Computed values

Cl5 I1 Mg3 (P31m, trigonal) by DFT (r2SCAN) (remark: doubtful: it includes the strain energy of another functional's geometry) -> mixing enthalpy with respect to P-3m1 MgI2 and P-3m1 MgCl2 18.61 meV atom⁻¹